{"compound": "cubic Ti3CBi", "space_group": "No. 221", "method": "r2SCAN+rVV10", "remark": "the magnetic order is undecided", "magnetic moment [μB/atom]": 0.5}
{"compound": "cubic ZrNi4Zn", "space_group": "No. 216", "method": "r²SCAN", "formation energy [eV/atom]": -0.4}
{"compound": "trigonal LaZrSbO6", "space_group": "No. 149", "method": "HSE", "calculated least direct gap [eV]": 5.08, "calculated band gap with spin-orbit coupling [eV]": 5.07}
{"compound": "SrAlSiN3", "space_group": "P21", "method": "strained cells' levels (r2SCAN, without spin-orbit coupling)", "holes' deformation potential [eV]": 2.4}
{"compound": "rhombohedral Sr6CaZr(BO3)6", "space_group": "No. 148", "method": "HSE", "volume [Å³/atom]": 13}
{"compound": "monoclinic Ag2ZnSiO4", "space_group": "No. 7", "method": "ensemble Monte Carlo (on r2SCAN's valleys corrected by HSE06)", "maximum drift velocity of electrons at 600 K [10⁷ cm/s]": 1.752, "field at which electrons reach 90% of their maximum velocity at 600 K [kV/cm]": 360, "electron mobility along the field by Monte Carlo at 600 K [cm²/(V s)]": 45, "mean energy of electrons at 100 kV/cm and 600 K [eV]": 0.089, "mean velocity of electrons over their first 50 nm at 100 kV/cm and 600 K [10⁷ cm/s]": 0.41, "drift velocity of electrons at 100 kV/cm and 600 K [10⁷ cm/s]": 0.43}
{"compound": "monoclinic Ag6Si2O7", "space_group": "No. 13", "method": "G0W0@r2SCAN, with spin-orbit coupling where it matters, at 300 K", "density-of-states mass of the electrons by G0W0 [mₑ]": 0.54}
{"compound": "Sc2TiO5", "space_group": "Cmcm", "system": "temperature: 300", "method": "r²SCAN", "lattice thermal conductivity in its best direction at 300 K by the Boltzmann equation in r2SCAN [W/(m K)]": 9.78, "mean lattice thermal conductivity with one isotope of each element at 300 K by the Boltzmann equation in r2SCAN [W/(m K)]": 9.26, "share of the heat-carrying phonons' scattering that is by four-phonon collisions at 300 K by the Boltzmann equation in r2SCAN [%]": 7.5, "free path beyond which half of the heat is carried at 300 K by the Boltzmann equation in r2SCAN [nm]": 44.3, "lattice thermal conductivity along a at 300 K by the Boltzmann equation in r2SCAN [W/(m K)]": 9.64, "lattice thermal conductivity along b at 300 K by the Boltzmann equation in r2SCAN [W/(m K)]": 8.32}
{"compound": "In3Se4", "space_group": "Fd-3m", "method": "r2SCAN+rVV10", "shear modulus [GPa]": 9, "Young's modulus [GPa]": 25}
{"compound": "orthorhombic AgZn3GaS5", "space_group": "No. 20", "method": "HSE", "magnetic moment [μB/atom]": 0.0}
{"compound": "orthorhombic Mg3V2O8", "space_group": "No. 64", "system": "temperature: 600, mass of: Mg, mass: 137.0", "method": "Boltzmann equation in r2SCAN, with Mg's mass set to 137", "share of the lattice thermal conductivity that is tunnelling between modes at 600 K by the Boltzmann equation in r2SCAN, with one element's mass changed [%]": 15.14, "share of the heat-carrying phonons' scattering that is by four-phonon collisions at 600 K by the Boltzmann equation in r2SCAN, with one element's mass changed [%]": 10.7, "free path beyond which half of the heat is carried at 600 K by the Boltzmann equation in r2SCAN, with one element's mass changed [nm]": 36.8, "lattice thermal conductivity along a at 600 K by the Boltzmann equation in r2SCAN, with one element's mass changed [W/(m K)]": 3.03, "lattice thermal conductivity along b at 600 K by the Boltzmann equation in r2SCAN, with one element's mass changed [W/(m K)]": 2.75, "lattice thermal conductivity along c at 600 K by the Boltzmann equation in r2SCAN, with one element's mass changed [W/(m K)]": 3.18}
{"compound": "rhombohedral CdInAsS", "space_group": "No. 160", "method": "G0W0 with spin-orbit coupling", "calculated band gap [eV]": 0.8}
{"compound": "Sc3CBi", "space_group": "Pm-3m", "system": "(100) surface", "method": "r²SCAN", "surface energy [J/m2]": 1.0}
{"compound": "orthorhombic Mn3Al2B2", "space_group": "No. 65", "method": "r²SCAN", "largest atomic moment [μB]": 2.97, "magnetisation [T]": 0.00, "size of the spin polarisation at Fermi level [%]": 0.00, "lead of parallel spins over the best other order [meV per magnetic atom]": -45}
{"compound": "tetragonal Ca2BeN2", "space_group": "No. 139", "system": "wavelength: 450, thickness: 1000, diameter: 30, bias: 2, gap: HSE06, bands: semilocal", "method": "a photodiode's simulation (drift-diffusion, with HSE06's gap and AMSET on r2SCAN's bands)", "photodiode bandwidth [GHz]": 5.38, "quantum efficiency at 450 nm [%]": 6, "bandwidth-efficiency product [GHz]": 0.34, "saturation current density [A/cm²]": 1252.7}
{"compound": "triclinic CuNi3O6", "space_group": "No. 2", "system": "double counting: following, bands: pbesol, kelvin: 600", "method": "PBEsol+DMFT at 600 K, paramagnetic, with an assumed rate for phonons", "paramagnet's resistivity at 600 K by DMFT [μΩ cm]": 330, "paramagnet's Seebeck coefficient at 600 K by DMFT [μV/K]": -47.9}
{"compound": "Sc3IrAl3Ge2", "space_group": "P-62m", "system": "spin-orbit: if heavy", "method": "the Boltzmann equation for a metal (on r2SCAN's electron-phonon coupling, with PBEsol's spin-orbit correction)", "phonon-limited resistivity at 300 K in r2SCAN, with any correction for spin-orbit coupling [μΩ cm]": 43.39, "phonon-limited resistivity at 300 K along the best direction [μΩ cm]": 39.76, "ratio of the highest to the lowest resistivity by direction": 1.14, "mean free path of electrons at 300 K in r2SCAN, with any correction for spin-orbit coupling [nm]": 8.1, "Drude lifetime of the electrons at 300 K in r2SCAN, with any correction for spin-orbit coupling [fs]": 14.8, "resistivity at 300 K of a square wire 8 nm wide in r2SCAN, with any correction for spin-orbit coupling [μΩ cm]": 55.1}
{"compound": "CuAlSeS", "space_group": "I212121", "method": "HSE", "calculated least direct gap [eV]": 2.66}
{"compound": "Ba2YFeO5", "space_group": "P21/c", "method": "r2SCAN+U", "bulk modulus [GPa]": 79}
{"compound": "hexagonal SrIn5", "space_group": "No. 191", "method": "linear response in r2SCAN", "electron-phonon coupling λ": 1.22}
{"compound": "orthorhombic NiPdTe", "space_group": "No. 62", "method": "r²SCAN", "volume [Å³/atom]": 17}
{"compound": "trigonal Ti3Os2Zn", "space_group": "No. 164", "method": "r²SCAN", "bulk modulus [GPa]": 212}
{"compound": "wurtzite-stannite Cu2HgSiS4", "method": "r²SCAN", "formation energy [eV/atom]": -0.5}
{"compound": "cubic Mg16InAl12", "space_group": "No. 217", "method": "r²SCAN", "resistivity at 300 K of a square wire 8 nm wide in r2SCAN, with any correction for spin-orbit coupling [μΩ cm]": 42.4, "Drude lifetime of the electrons at 300 K in r2SCAN, with any correction for spin-orbit coupling [fs]": 15.6, "phonon-limited resistivity at 77 K by Ziman's formula in r2SCAN, with any correction for spin-orbit coupling [μΩ cm]": 2.11, "plasma energy in r2SCAN, with any correction for spin-orbit coupling [eV]": 4.42, "rise of the phonon-limited resistivity with temperature at 300 K in r2SCAN, with any correction for spin-orbit coupling [% per K]": 0.378, "ratio of the highest to the lowest resistivity by direction in r2SCAN, with any correction for spin-orbit coupling": 1.00}